Simulation summary

formula	case	functional	number of vacant O sites left	number of vacant Si sites left	number of atoms left out of place (interstitial, shifted or on another element's site)	number of atoms that took a like atom's site	final distance of the struck atom from its site [Å]
SiO2	recoiling Si atom, α-quartz structure, bonded to 4 O, 180-atom cell at 0 K, kicked along [0.5 0.5 -1 -0.51], 36° from pointing at a bonded neighbour, on a line that passes 0.7 Å from the O atom 3.4 Å ahead, one trajectory after a recoil of 39.1 eV	r2SCAN molecular dynamics	0.00	0.00	14	0.00	1.0